HfMnKS3 in Cmcm / r2SCAN meta-GGA / principal EFG component V_zz at the K site 1.17 ×10²¹ V/m² / η of the EFG at K 0.38 / magnitude of e²qQ/h at the K site 1.71 MHz / highest ν_NQR(K) 0.877 MHz / principal EFG component V_zz at the Mn site -4.32 ×10²¹ V/m² / η of the EFG at Mn 0.05
CaHfZr2N4 in Imma / r2SCAN meta-GGA / principal EFG component V_zz at the Ca site 0.96 ×10²¹ V/m² / η of the EFG at Ca 0.13 / magnitude of e²qQ/h at the Ca site 0.950 MHz / highest ν_NQR(Ca) 0.203 MHz / principal EFG component V_zz at the Hf site -3.28 ×10²¹ V/m² / η of the EFG at Hf 0.11
C17H18O4S in P21 / r²SCAN+rVV10 / principal EFG component V_zz at the S site 6.98 ×10²¹ V/m² / η of the EFG at S 0.28 / magnitude of e²qQ/h at the S site 11.7 MHz / highest ν_NQR(S) 5.93 MHz
CrFe5Ir6 in Immm / r2SCAN meta-GGA / principal EFG component V_zz at the Cr site 2.11 ×10²¹ V/m² / η of the EFG at Cr 0.92 / magnitude of e²qQ/h at the Cr site 7.65 MHz / highest ν_NQR(Cr) 4.33 MHz
Rh3Zr2Ge in P63/mmc / r2SCAN meta-GGA / principal EFG component V_zz at the Zr site 1.48 ×10²¹ V/m² / η of the EFG at Zr 0.00 / magnitude of e²qQ/h at the Zr site 6.31 MHz / highest ν_NQR(Zr) 1.89 MHz / principal EFG component V_zz at the Rh site -5.14 ×10²¹ V/m² / η of the EFG at Rh 0.32
KTaI6 in F-43m / r²SCAN+rVV10 / principal EFG component V_zz at the K site 0.00 ×10²¹ V/m² / principal EFG component V_zz at the Ta site 0.00 ×10²¹ V/m² / principal EFG component V_zz at the I site 31.8 ×10²¹ V/m² / η of the EFG at I 0.31 / magnitude of e²qQ/h at the I site 528 MHz / highest ν_NQR(I) 156 MHz
C22H17As in P21 / r²SCAN+rVV10 / principal EFG component V_zz at the As site -24.4 ×10²¹ V/m² / η of the EFG at As 0.08 / magnitude of e²qQ/h at the As site 184 MHz / highest ν_NQR(As) 91.9 MHz
lanthanum nickel borocarbide in I4/mmm / r2SCAN meta-GGA / principal EFG component V_zz at the C site -2.15 ×10²¹ V/m² / η of the EFG at C 0.00